DFT results

crystal  system  functional  remark  result
hydroxylated (0001) surface of wurtzite-type ZnO, bearing 5.6 bridging OH groups per square nanometre  reaction O-GaCl2* + H2O → O-GaCl(OH)* + HCl (co-reactant's ligand exchange; following O-H* + GaCl3 → O-GaCl2* + HCl; the grafted Ga is bonded to one O and one OH of the surface), surface cell area 1.08 nm²  HSE06-D3(BJ)//r2SCAN+rVV10  not checked against measurements; the polar slab has an unscreened field; the reference surface relaxed to a lower form  reactant adsorption energy (negative if bound) -1.18 eV; energy of reaction between isolated reactants and isolated products 2.00 eV; reaction energy at the most stable site found, from separated reactants to separated products 0.63 eV
reactant complex of the gas-phase reaction Hf(CH3O)(MeCp)2(CH3) + cyclo[OSiH2OSiH2OSiH2] → Hf(OSiH2OSiH2OSiH2OCH3)(MeCp)2(CH3)  singlet; second reactant: a molecular model of a siloxane ring of three Si; surface modeled: silica  ωB97X-D3(BJ)  -  length of the Hf–O bond that is cleaved in the reaction 2.16 Å; bond order (Mayer) of the Hf–O bond broken on going from reactants to products 0.47; length of the Si–O bond that is cleaved in the reaction 1.73 Å; bond order (Mayer) of the Si–O bond broken on going from reactants to products 0.80; Hf-O internuclear distance for the bond formed in going from reactants to products 2.39 Å; Mayer bond order of the Hf–O bond formed in the reaction 0.23